According to SevenNet-l3i5 (machine-learned potential), the Cd(Zn) defect in chalcopyrite ZnGeAs2 (1-in-8 replacement) has a ΔE_sub of 0.38 eV.

According to WC, the Vac(P) (q = 0) defect (site 3 of 4) in monoclinic In3Al3P4As2 (Cm, No. 8) (supercell size: 36 atoms) (remark: doubtful) has a total spin moment ms of the cell of 0.179 μ_B and a largest on-site spin moment of 0.030 μ_B.